Computed values

r2SCAN+rVV10 with HSE06 band edges run on ZrC(100)/ML BiOI (remark: this method failed a lab check: a barrier's change between two contacts, against spectra) finished: electron Schottky barrier = -0.542 eV